DFT results

Crystal, Space group, Case, Theory, Remark, Electron band mass [mₑ]
PbInTlCaBr6, No. 146, -, HSE06, doubtful, 0.74
BiInS, No. 12, "nanosheet, 2-layer", optB88-vdW, -, 0.18
Ga4In8Sb9P3, No. 42, -, HSE06, -, 0.03
strontium scandate (SrSc2O4), No. 63, -, r2SCAN, -, 0.77